According to r²SCAN, HfZrN2 in P4/mmm has a phonon-limited resistivity at 300 K along the best direction in r2SCAN of 14.71 μΩ cm.
At the r²SCAN level, Ni3PdSi4 in Pm shows a phonon-limited resistivity at 300 K along the best direction in r2SCAN of 11.18 μΩ cm.
According to r²SCAN, B2 ScRu in Pm-3m has a phonon-limited resistivity at 300 K along the best direction in r2SCAN of 6.64 μΩ cm, a ratio of the highest to the lowest resistivity by direction in r2SCAN of 1.00, a phonon-limited resistivity at 77 K by Ziman's formula in r2SCAN of 0.98 μΩ cm, a rise of the phonon-limited resistivity with temperature at 300 K in r2SCAN of 0.365 % per K, a Drude lifetime of the electrons at 300 K of 12.77 fs and a plasma energy in r2SCAN of 7.60 eV.
At the r²SCAN level, HoPtSi in Pnma shows a phonon-limited resistivity at 300 K along the best direction in r2SCAN of 21.99 μΩ cm.